{"compound": "orthorhombic Ti₃MoIr₂", "space_group": "Cmmm, no. 65", "system": "(100)-oriented surface, 8.7 Å film", "method": "DFT (PBEsol)", "surface energy γ [J/m2]": 2.68}
{"compound": "hexagonal SrHSBr", "space_group": "P6₃mc, no. 186", "system": "(112̄0)-oriented surface, 9.3 Å film", "method": "HSE06 hybrid DFT", "remark": "doubtful: it includes the strain energy of another functional's geometry", "surface energy γ [J/m2]": 0.29}
{"compound": "IrAg2CuAl4", "space_group": "P3m1", "system": "(11-20) surface, 8.4 Å film", "method": "PET-OMat-S (machine-learned potential)", "remark": "doubtful: the cells may differ in a second way, such as a distortion that only some of them made, so their differences needn't come from the stated change", "surface energy γ [J/m2]": 1.12}
{"compound": "NbRu5Si4", "space_group": "P4/mmm", "system": "(110) surface, 8.2 Å film", "method": "DFT (PBEsol)", "surface energy γ [J/m2]": 2.27}
{"compound": "monoclinic Ba₃MoO₆", "space_group": "C2/m, no. 12", "system": "(010)-oriented surface, 9.1 Å film", "method": "DFT (PBEsol)", "remark": "doubtful: the cells may differ in a second way, such as a distortion that only some of them made, so their differences needn't come from the stated change", "surface energy γ [J/m2]": 0.81}
{"compound": "tetragonal NbSn₂", "space_group": "I4/mmm, no. 139", "system": "(100)-oriented surface, 9.1 Å film", "method": "HSEsol", "remark": "doubtful: it includes the strain energy of another functional's geometry", "surface energy γ [J/m2]": 1.83}
{"compound": "monoclinic Ag₃Al₅", "space_group": "Cm, no. 8", "system": "(010)-oriented surface, 5.8 Å film", "method": "r2SCAN meta-GGA", "surface energy γ [J/m2]": 0.96}
{"compound": "Mg3Hf2TaN6", "space_group": "C2/m", "system": "(100) surface, 19.9 Å film", "method": "r²SCAN+SOC", "remark": "doubtful: it includes the strain energy of another functional's geometry", "surface energy γ [J/m2]": 1.34}
{"compound": "monoclinic Ba₂RuO₂Se₂", "space_group": "C2/m, no. 12", "system": "(010)-oriented surface, 10.0 Å film", "method": "DFT (PBEsol)", "surface energy γ [J/m2]": 0.72}
{"compound": "ScPd5Ag2", "space_group": "I4/mmm", "system": "(100) surface, 4.0 Å film", "method": "r²SCAN+D3(BJ)", "surface energy γ [J/m2]": 1.91}
{"compound": "hexagonal Ca₃Pd₂In₃Ge", "space_group": "P6̄2m, no. 189", "system": "(101̄0)-oriented surface, 19.7 Å film", "method": "HSE12s", "remark": "doubtful: it includes the strain energy of another functional's geometry", "surface energy γ [J/m2]": 0.82}
{"compound": "monoclinic Ga₆PAs₅", "space_group": "Cm, no. 8", "system": "(010)-oriented surface, 6.0 Å film", "method": "r2SCAN meta-GGA", "surface energy γ [J/m2]": 0.77}